With r2SCAN+rVV10, we obtain for orthorhombic K5OIBr2 (space group Immm, orthorhombic) an electric field gradient (EFG) Vzz at oxygen nuclei of -1.35 ×10²¹ V/m², a quadrupole asymmetry parameter for oxygen of 0.90, a magnitude of e²qQ/h at the O site of 0.833 MHz, a highest nuclear quadrupole resonance frequency of oxygen of 0.224 MHz, an electric field gradient (EFG) Vzz at iodine nuclei of 3.46 ×10²¹ V/m² and a quadrupole asymmetry parameter for iodine of 0.71. With r2SCAN+rVV10, we obtain for monoclinic C11H13N2O5PZn (space group P21, monoclinic) an electric field gradient (EFG) Vzz at zinc nuclei of -2.80 ×10²¹ V/m², a quadrupole asymmetry parameter for zinc of 0.67, a magnitude of e²qQ/h at the Zn site of 8.25 MHz, a highest nuclear quadrupole resonance frequency of zinc of 2.30 MHz, an electric field gradient (EFG) Vzz at phosphorus nuclei of -1.28 ×10²¹ V/m² and a quadrupole asymmetry parameter for phosphorus of 0.87. Calculations on trigonal SrZnAsO (space group P-3m1, trigonal) with r2SCAN yield an electric field gradient (EFG) Vzz at oxygen nuclei of 4.16 ×10²¹ V/m², a quadrupole asymmetry parameter for oxygen of 0.00, a magnitude of e²qQ/h at the O site of 2.57 MHz and a highest nuclear quadrupole resonance frequency of oxygen of 0.772 MHz. With r2SCAN, we obtain for tetragonal Sc4VRu5 (space group P4/mmm, tetragonal) an electric field gradient (EFG) Vzz at vanadium nuclei of -0.56 ×10²¹ V/m², a quadrupole asymmetry parameter for vanadium of 0.00, a magnitude of e²qQ/h at the V site of 0.699 MHz and a highest nuclear quadrupole resonance frequency of vanadium of 0.150 MHz. Calculations on ZrSn(PO4)2 (space group C2/m) with r2SCAN yield an electric field gradient (EFG) Vzz at phosphorus nuclei of -3.06 ×10²¹ V/m² and a quadrupole asymmetry parameter for phosphorus of 0.01. With r2SCAN+U, we obtain for rhombohedral Mn3Cr(PO4)6 (space group R3, rhombohedral) an electric field gradient (EFG) Vzz at chromium nuclei of -0.29 ×10²¹ V/m², a quadrupole asymmetry parameter for chromium of 0.00, a magnitude of e²qQ/h at the Cr site of 1.04 MHz and a highest nuclear quadrupole resonance frequency of chromium of 0.519 MHz. With r2SCAN+U, we obtain for monoclinic TlCu(SeO4)(OH) (space group P21/m, monoclinic) an electric field gradient (EFG) Vzz at hydrogen nuclei of 3.97 ×10²¹ V/m², a quadrupole asymmetry parameter for hydrogen of 0.03, a magnitude of e²qQ/h at the H site of 0.275 MHz, a highest nuclear quadrupole resonance frequency of hydrogen of 0.208 MHz, an electric field gradient (EFG) Vzz at selenium nuclei of 6.92 ×10²¹ V/m² and a quadrupole asymmetry parameter for selenium of 0.31. Calculations on GaSnSbO6 (space group P-31c) with r2SCAN yield an electric field gradient (EFG) Vzz at antimony nuclei of 3.44 ×10²¹ V/m², a quadrupole asymmetry parameter for antimony of 0.00, a magnitude of e²qQ/h at the Sb site of 45.1 MHz, a highest nuclear quadrupole resonance frequency of antimony of 13.5 MHz, an electric field gradient (EFG) Vzz at oxygen nuclei of -11.5 ×10²¹ V/m² and a quadrupole asymmetry parameter for oxygen of 0.61. Calculations on orthorhombic SrCaGaSi (space group Amm2, orthorhombic) with r2SCAN yield an electric field gradient (EFG) Vzz at strontium nuclei of 0.63 ×10²¹ V/m², a quadrupole asymmetry parameter for strontium of 0.79, a magnitude of e²qQ/h at the Sr site of 4.66 MHz, a highest nuclear quadrupole resonance frequency of strontium of 0.736 MHz, an electric field gradient (EFG) Vzz at calcium nuclei of -1.22 ×10²¹ V/m² and a quadrupole asymmetry parameter for calcium of 0.14. Calculations on V2CSe (space group P63/mmc) with r2SCAN yield an electric field gradient (EFG) Vzz at vanadium nuclei of 2.25 ×10²¹ V/m², a quadrupole asymmetry parameter for vanadium of 0.00, a magnitude of e²qQ/h at the V site of 2.83 MHz, a highest nuclear quadrupole resonance frequency of vanadium of 0.606 MHz, an electric field gradient (EFG) Vzz at carbon nuclei of 0.38 ×10²¹ V/m² and a quadrupole asymmetry parameter for carbon of 0.00. With r2SCAN+rVV10, we obtain for K6I5Br (space group C2/m) an electric field gradient (EFG) Vzz at bromine nuclei of 0.21 ×10²¹ V/m², a quadrupole asymmetry parameter for bromine of 0.33, a magnitude of e²qQ/h at the Br site of 1.55 MHz and a highest nuclear quadrupole resonance frequency of bromine of 0.792 MHz. Calculations on monoclinic Na3FeSe3 (space group P21/c, monoclinic) with r2SCAN yield an electric field gradient (EFG) Vzz at iron nuclei of 2.75 ×10²¹ V/m² and a quadrupole asymmetry parameter for iron of 0.41. With r2SCAN, we obtain for Ca3Sn (space group P63/mmc) an electric field gradient (EFG) Vzz at calcium nuclei of -0.79 ×10²¹ V/m², a quadrupole asymmetry parameter for calcium of 0.19, a magnitude of e²qQ/h at the Ca site of 0.782 MHz, a highest nuclear quadrupole resonance frequency of calcium of 0.167 MHz, an electric field gradient (EFG) Vzz at tin nuclei of -1.92 ×10²¹ V/m² and a quadrupole asymmetry parameter for tin of 0.00. Calculations on HfTi2Ni2Pd2As4 (space group Pm) with r2SCAN yield an electric field gradient (EFG) Vzz at hafnium nuclei of -12.3 ×10²¹ V/m², a quadrupole asymmetry parameter for hafnium of 0.82, a magnitude of e²qQ/h at the Hf site of 1000 MHz and a highest nuclear quadrupole resonance frequency of hafnium of 199 MHz. With r2SCAN, we obtain for trigonal La3MgCo8 (space group P3m1, trigonal) an electric field gradient (EFG) Vzz at magnesium nuclei of 0.36 ×10²¹ V/m², a quadrupole asymmetry parameter for magnesium of 0.00, a magnitude of e²qQ/h at the Mg site of 1.72 MHz and a highest nuclear quadrupole resonance frequency of magnesium of 0.517 MHz. Calculations on BiRu2O7 (space group I212121) with r2SCAN yield an electric field gradient (EFG) Vzz at bismuth nuclei of -48.3 ×10²¹ V/m², a quadrupole asymmetry parameter for bismuth of 0.66, a magnitude of e²qQ/h at the Bi site of 493 MHz and a highest nuclear quadrupole resonance frequency of bismuth of 79.2 MHz. With r2SCAN, we obtain for monoclinic AgGa4Bi (space group C2/m, monoclinic) an electric field gradient (EFG) Vzz at silver nuclei of -3.86 ×10²¹ V/m², a quadrupole asymmetry parameter for silver of 0.18, an electric field gradient (EFG) Vzz at bismuth nuclei of -21.3 ×10²¹ V/m², a quadrupole asymmetry parameter for bismuth of 0.48, a magnitude of e²qQ/h at the Bi site of 218 MHz and a highest nuclear quadrupole resonance frequency of bismuth of 35.6 MHz. Calculations on hexagonal Mg3Ir2PtIn3 (space group P-62m, hexagonal) with r2SCAN yield an electric field gradient (EFG) Vzz at magnesium nuclei of -1.31 ×10²¹ V/m², a quadrupole asymmetry parameter for magnesium of 0.70, a magnitude of e²qQ/h at the Mg site of 6.31 MHz, a highest nuclear quadrupole resonance frequency of magnesium of 1.76 MHz, an electric field gradient (EFG) Vzz at indium nuclei of -7.40 ×10²¹ V/m² and a quadrupole asymmetry parameter for indium of 0.47. With r2SCAN, we obtain for Y3Ni2Ag (space group P4/mmm) an electric field gradient (EFG) Vzz at nickel nuclei of 0.28 ×10²¹ V/m², a quadrupole asymmetry parameter for nickel of 0.00, a magnitude of e²qQ/h at the Ni site of 1.09 MHz, a highest nuclear quadrupole resonance frequency of nickel of 0.544 MHz, an electric field gradient (EFG) Vzz at silver nuclei of -0.49 ×10²¹ V/m² and a quadrupole asymmetry parameter for silver of 0.00. With r2SCAN, we obtain for orthorhombic Hf6Zr3N (space group Cmc21, orthorhombic) an electric field gradient (EFG) Vzz at nitrogen nuclei of -0.43 ×10²¹ V/m², a quadrupole asymmetry parameter for nitrogen of 0.36, a magnitude of e²qQ/h at the N site of 0.210 MHz and a highest nuclear quadrupole resonance frequency of nitrogen of 0.177 MHz. With r2SCAN, we obtain for tetragonal CoFeAlS4 (space group P4122, tetragonal) an electric field gradient (EFG) Vzz at cobalt nuclei of 1.63 ×10²¹ V/m², a quadrupole asymmetry parameter for cobalt of 0.88, a magnitude of e²qQ/h at the Co site of 16.5 MHz, a highest nuclear quadrupole resonance frequency of cobalt of 3.25 MHz, an electric field gradient (EFG) Vzz at iron nuclei of 13.1 ×10²¹ V/m² and a quadrupole asymmetry parameter for iron of 0.49. Calculations on C2H6AlBr3Te (space group Pbcm) with r2SCAN+rVV10 yield an electric field gradient (EFG) Vzz at aluminum nuclei of 0.89 ×10²¹ V/m², a quadrupole asymmetry parameter for aluminum of 0.24, a magnitude of e²qQ/h at the Al site of 3.15 MHz, a highest nuclear quadrupole resonance frequency of aluminum of 0.935 MHz, an electric field gradient (EFG) Vzz at carbon nuclei of 2.86 ×10²¹ V/m² and a quadrupole asymmetry parameter for carbon of 0.07. With r2SCAN, we obtain for triclinic Sr3Ca2Ag (space group P-1, triclinic) an electric field gradient (EFG) Vzz at silver nuclei of -4.13 ×10²¹ V/m² and a quadrupole asymmetry parameter for silver of 0.19. With r2SCAN, we obtain for YSc5In6 (space group Immm) an electric field gradient (EFG) Vzz at yttrium nuclei of 0.80 ×10²¹ V/m² and a quadrupole asymmetry parameter for yttrium of 0.20. Calculations on Sr2Ir2Zn3Ga (space group Cm) with r2SCAN yield an electric field gradient (EFG) Vzz at gallium nuclei of 7.22 ×10²¹ V/m², a quadrupole asymmetry parameter for gallium of 0.21, a magnitude of e²qQ/h at the Ga site of 29.9 MHz and a highest nuclear quadrupole resonance frequency of gallium of 15.0 MHz. With r2SCAN+rVV10, we obtain for monoclinic CrAmO6 (space group C2, monoclinic) an electric field gradient (EFG) Vzz at chromium nuclei of 4.94 ×10²¹ V/m², a quadrupole asymmetry parameter for chromium of 0.17, a magnitude of e²qQ/h at the Cr site of 17.9 MHz and a highest nuclear quadrupole resonance frequency of chromium of 9.00 MHz. With r2SCAN, we obtain for orthorhombic ScHfNi2Ga4 (space group Amm2, orthorhombic) an electric field gradient (EFG) Vzz at scandium nuclei of -1.51 ×10²¹ V/m², a quadrupole asymmetry parameter for scandium of 0.66, a magnitude of e²qQ/h at the Sc site of 8.02 MHz, a highest nuclear quadrupole resonance frequency of scandium of 1.64 MHz, an electric field gradient (EFG) Vzz at hafnium nuclei of -11.3 ×10²¹ V/m² and a quadrupole asymmetry parameter for hafnium of 0.39. Calculations on triclinic cobalt hexafluoroarsenate (space group P-1, triclinic) with r2SCAN+U+rVV10 yield an electric field gradient (EFG) Vzz at cobalt nuclei of 8.68 ×10²¹ V/m², a quadrupole asymmetry parameter for cobalt of 0.22, a magnitude of e²qQ/h at the Co site of 88.2 MHz, a highest nuclear quadrupole resonance frequency of cobalt of 18.8 MHz, an electric field gradient (EFG) Vzz at arsenic nuclei of 3.38 ×10²¹ V/m² and a quadrupole asymmetry parameter for arsenic of 0.20. With r2SCAN+rVV10, we obtain for C14H16N2NiO6 (space group P21/c) an electric field gradient (EFG) Vzz at nitrogen nuclei of -6.78 ×10²¹ V/m², a quadrupole asymmetry parameter for nitrogen of 0.08, a magnitude of e²qQ/h at the N site of 3.35 MHz, a highest nuclear quadrupole resonance frequency of nitrogen of 2.58 MHz, an electric field gradient (EFG) Vzz at nickel nuclei of -6.13 ×10²¹ V/m² and a quadrupole asymmetry parameter for nickel of 0.90. Calculations on PrP3O9·3H2O (space group P-6) with r2SCAN yield an electric field gradient (EFG) Vzz at hydrogen nuclei of 4.04 ×10²¹ V/m², a quadrupole asymmetry parameter for hydrogen of 0.13, a magnitude of e²qQ/h at the H site of 0.279 MHz, a highest nuclear quadrupole resonance frequency of hydrogen of 0.218 MHz, an electric field gradient (EFG) Vzz at phosphorus nuclei of -8.00 ×10²¹ V/m² and a quadrupole asymmetry parameter for phosphorus of 0.81. Calculations on Ag4BrCl2F (space group Pmn21) with r2SCAN+rVV10 yield an electric field gradient (EFG) Vzz at bromine nuclei of -9.75 ×10²¹ V/m², a quadrupole asymmetry parameter for bromine of 0.13, a magnitude of e²qQ/h at the Br site of 72.8 MHz, a highest nuclear quadrupole resonance frequency of bromine of 36.5 MHz, an electric field gradient (EFG) Vzz at chlorine nuclei of 6.94 ×10²¹ V/m² and a quadrupole asymmetry parameter for chlorine of 0.89. With r2SCAN+rVV10, we obtain for Rb3MgI5 (space group I4/mcm) an electric field gradient (EFG) Vzz at magnesium nuclei of -0.37 ×10²¹ V/m², a quadrupole asymmetry parameter for magnesium of 0.00, a magnitude of e²qQ/h at the Mg site of 1.76 MHz and a highest nuclear quadrupole resonance frequency of magnesium of 0.527 MHz.